Simulation summary

(112̄0)-oriented trigonal Ga₂ZnPd₂Y surface (P3̄m1, #164), t_film = 8.5 Å | HSE06 | vacuum work function: 4.26 eV
(100)-oriented tetragonal GaIn₂Mg₅ surface (I4/mmm, #139), t_film = 11.1 Å | HSE06 | vacuum work function: 3.83 eV
(112̄0)-oriented rhombohedral AlCu₃Ag₄ surface (R3m, #160), t_film = 7.0 Å | LDA | vacuum work function: 4.35 eV
beta-USi2 (P6/mmm), (11-20) surface, 6.0 Å film | PBEsol | vacuum work function: 3.91 eV; vs expt.: USi2 (phase not stated): work function = 3 eV (thermionic emission)
RuTa₅, (010) film, around 14 Å thick, {110} surface in the parent cubic setting | r2SCAN | vacuum work function: 4.81 eV
(100)-oriented orthorhombic Cu₂La₂O₅ surface (Pbam, #55), t_film = 10.8 Å | r2SCAN+SOC | vacuum work function: 3.38 eV
(100)-oriented tetragonal Cu₂CoZr surface (I4/mmm, #139), t_film = 3.6 Å | LDA | vacuum work function: 3.55 eV
(110)-oriented cubic AlGaGe surface (F4̄3m, #216), t_film = 4.4 Å | r2SCAN | vacuum work function: 4.37 eV